First-principles data

## nickel gallium selenide (NiGa$_{2}$Se$_{4}$) (P-42m)
r2SCAN meta-GGA results
remark: doubtful: the run may have ended in a false, metastable or unconverged electronic or spin state
softest optical mode frequency at q = 0 (negative if unstable): -472.3 1/cm